First-principles data

When the gas-phase dissociative electron attachment e⁻ + PbCl4 → PbCl3 + Cl⁻ is calculated with B2GP-PLYP-D3(BJ)//ωB97X-D3(BJ) (remark: not checked against measurements), the thermodynamic threshold (T = 0 K) is -1.06 eV.

When the gas-phase dissociative ionization e⁻ + SnMe3(vinyl) → SnMe2(vinyl) + CH3⁺ + 2 e⁻ is calculated with B2GP-PLYP-D3(BJ)//ωB97X-D3(BJ) (remark: not checked against measurements), the thermodynamic threshold (T = 0 K) is 12.67 eV.

We ran B2GP-PLYP-D3(BJ)//ωB97X-D3(BJ) on the gas-phase dissociative electron attachment e⁻ + GeH3(iPr) → GeH3 + iPr⁻ (remark: not checked against measurements) and found that its thermodynamic threshold (T = 0 K) is 3.37 eV.

We ran CCSD(T)//ωB97X-D3(BJ) on the gas-phase dissociative ionization e⁻ + SiMe2(NH2) → SiMe2⁺ + NH2 + 2 e⁻ (remark: not checked against measurements) and found that its thermodynamic threshold (T = 0 K) is 11.24 eV.

We ran ωB97M-V//ωB97X-D3(BJ) on e + RhCl(CO)<sub>2</sub> → Cl + Rh(CO)<sub>2</sub>+ + 2e (dissociative ionization, gas phase) (remark: not checked against measurements; a ground state's spin is unsure) and found that its thermodynamic threshold (T = 0 K) is 11.33 eV.

When the gas-phase dissociative electron attachment e⁻ + SnMe3Ph → SnMe2Ph⁻ + CH3 is calculated with r²SCAN-D4//ωB97X-D3(BJ) (remark: not checked against measurements), the thermodynamic threshold (T = 0 K) is 0.88 eV.

When the gas-phase ion-pair formation e⁻ + SiF(NMe2)2 → Si(NMe2)2⁺ + F⁻ + e⁻ is calculated with B2GP-PLYP-D3(BJ)//ωB97X-D3(BJ) (remark: not checked against measurements), the thermodynamic threshold (T = 0 K) is 8.69 eV.

When the gas-phase dissociative electron attachment e⁻ + TeMe(SiH3) → Te(SiH3) + CH3⁻ is calculated with CCSD(T)//ωB97X-D3(BJ) (remark: not checked against measurements), the thermodynamic threshold (T = 0 K) is 2.12 eV.

We ran r²SCAN-D4//ωB97X-D3(BJ) on the SiF(NH<sub>2</sub>)⁺ + NH<sub>2</sub>⁻ channel in the electron-impact ion-pair dissociation of gas-phase SiF(NH<sub>2</sub>)<sub>2</sub> (remark: not checked against measurements) and found that its thermodynamic threshold (T = 0 K) is 11.14 eV.

We ran B2GP-PLYP-D3(BJ)//ωB97X-D3(BJ) on the process CBr<sub>3</sub>(g) + e⁻ → CBr<sub>2</sub>(g) + Br⁺(g) + 2e⁻ (remark: not checked against measurements) and found that its thermodynamic threshold (T = 0 K) is 14.03 eV.

When the process TaH<sub>2</sub>F<sub>2</sub>(g) + e⁻ → TaH<sub>2</sub>F(g) + F⁺(g) + 2e⁻ is calculated with B2GP-PLYP-D3(BJ)//ωB97X-D3(BJ) (remark: not checked against measurements), the thermodynamic threshold (T = 0 K) is 24.05 eV.

When the gas-phase dissociative electron attachment e⁻ + ZnEt(OEt) → ZnEt + OEt⁻ is calculated with CCSD(T)//ωB97X-D3(BJ) (remark: not checked against measurements), the thermodynamic threshold (T = 0 K) is 2.21 eV.

When the gas-phase dissociative ionization e⁻ + RhCp(PF3) → RhCp + PF3⁺ + 2 e⁻ is calculated with r²SCAN-D4//ωB97X-D3(BJ) (remark: not checked against measurements; a ground state's spin is unsure), the thermodynamic threshold (T = 0 K) is 13.19 eV.

We ran ωB97M-V//ωB97X-D3(BJ) on the gas-phase ion-pair formation e⁻ + HfMe(NMe2)2 → Hf(NMe2)2⁺ + CH3⁻ + e⁻ (remark: not checked against measurements) and found that its thermodynamic threshold (T = 0 K) is 8.74 eV.

We ran r²SCAN-D4//ωB97X-D3(BJ) on the GeCl<sub>3</sub>⁻ + SiCl<sub>3</sub>⁺ ion-pair channel of gas-phase Ge(SiCl<sub>3</sub>)Cl<sub>3</sub> under electron impact (remark: not checked against measurements) and found that its thermodynamic threshold (T = 0 K) is 6.94 eV.

When the electron-induced heterolytic cleavage CdH<sub>2</sub> → CdH⁺ + H⁻ in the gas phase is calculated with ωB97M-V//ωB97X-D3(BJ) (remark: not checked against measurements), the thermodynamic threshold (T = 0 K) is 9.84 eV.

When the gas-phase dissociative ionization e⁻ + CuH → Cu⁺ + H + 2 e⁻ is calculated with CCSD(T)//ωB97X-D3(BJ) (remark: not checked against measurements), the thermodynamic threshold (T = 0 K) is 10.48 eV.

When fragmentation of a free ZrCl molecule into the Zr⁻ anion and atomic chlorine upon electron capture is calculated with CCSD(T)//ωB97X-D3(BJ) (remark: not checked against measurements; a ground state's spin is unsure; an atom's spin-orbit lowering may be too small), the thermodynamic threshold (T = 0 K) is 4.17 eV.

When the gas-phase dissociative electron attachment e⁻ + V(O)Me3 → VMe3⁻ + O is calculated with CCSD(T)//ωB97X-D3(BJ) (remark: not checked against measurements; some of this molecule's thresholds have a large triples correction), the thermodynamic threshold (T = 0 K) is 6.02 eV.

When the gas-phase dissociative electron attachment e⁻ + AsPhCl2 → AsPhCl⁻ + Cl is calculated with B2GP-PLYP-D3(BJ)//ωB97X-D3(BJ) (remark: not checked against measurements), the thermodynamic threshold (T = 0 K) is 1.52 eV.

When the gas-phase dissociative electron attachment e⁻ + TaMe → Ta + CH3⁻ is calculated with B2GP-PLYP-D3(BJ)//ωB97X-D3(BJ) (remark: not checked against measurements; an atom's spin-orbit lowering may be too small), the thermodynamic threshold (T = 0 K) is 2.52 eV.

We ran B2GP-PLYP-D3(BJ)//ωB97X-D3(BJ) on the gas-phase ion-pair formation e⁻ + TaEtCl4 → TaCl4⁻ + C2H5⁺ + e⁻ (remark: not checked against measurements; a ground state's spin is unsure) and found that its thermodynamic threshold (T = 0 K) is 8.66 eV.

We ran CCSD(T)//ωB97X-D3(BJ) on the gas-phase dissociative ionization e⁻ + Mg(vinyl)Cl → Mg(vinyl) + Cl⁺ + 2 e⁻ (remark: not checked against measurements) and found that its thermodynamic threshold (T = 0 K) is 17.80 eV.

When dissociative attachment of a free electron to an isolated SiO molecule producing Si and O⁻ is calculated with PBE0-D3(BJ)//ωB97X-D3(BJ) (remark: not checked against measurements), the thermodynamic threshold (T = 0 K) is 6.46 eV.

When the gas-phase dissociative electron attachment e⁻ + CuCp(thf) → CuCp⁻ + THF (thf: tetrahydrofuran) is calculated with r²SCAN-D4//ωB97X-D3(BJ) (remark: not checked against measurements; a structure keeps a stray imaginary mode), the thermodynamic threshold (T = 0 K) is 0.25 eV.

We ran PBE0-D3(BJ)//ωB97X-D3(BJ) on the gas-phase dissociative electron attachment e⁻ + CuCp(CO) → Cu(CO)⁻ (as loosely held pieces) + Cp (remark: not checked against measurements; a ground state's spin is unsure) and found that its thermodynamic threshold (T = 0 K) is 3.03 eV.

We ran B2GP-PLYP-D3(BJ)//ωB97X-D3(BJ) on the gas-phase ion-pair formation e⁻ + NsBu2 → CH3CH2CH(CH3)NC(CH3)CH2CH3⁺ + H⁻ + e⁻ (parent molecule: di-sec-butylaminyl radical) (remark: not checked against measurements) and found that its thermodynamic threshold (T = 0 K) is 8.60 eV.

When the gas-phase dissociative electron attachment e⁻ + Ga(EtCp)Me2 → GaMe2⁻ + EtCp is calculated with ωB97M-V//ωB97X-D3(BJ) (remark: not checked against measurements), the thermodynamic threshold (T = 0 K) is 1.91 eV.

We ran B2GP-PLYP-D3(BJ)//ωB97X-D3(BJ) on the gas-phase dissociative ionization e⁻ + Pt(MeCp)Me2 → PtMe2 + MeCp⁺ + 2 e⁻ (remark: not checked against measurements; a ground state's spin is unsure) and found that its thermodynamic threshold (T = 0 K) is 10.28 eV.

We ran ωB97M-V//ωB97X-D3(BJ) on the gas-phase dissociative electron attachment e⁻ + YH(OMe)2 → YH(OMe) + OCH3⁻ (remark: not checked against measurements) and found that its thermodynamic threshold (T = 0 K) is 3.49 eV.

When the dissociative ionization channel e⁻ + Ir(OAc) → OAc⁺ + Ir + 2e⁻ (gas phase, rearranged cation) is calculated with r²SCAN-D4//ωB97X-D3(BJ) (remark: not checked against measurements; a ground state's spin is unsure), the thermodynamic threshold (T = 0 K) is 11.00 eV.

We ran ωB97M-V//ωB97X-D3(BJ) on the electron-induced heterolytic cleavage SOF<sub>4</sub> → SOF<sub>3</sub>⁺ + F⁻ in the gas phase (remark: not checked against measurements) and found that its thermodynamic threshold (T = 0 K) is 9.03 eV.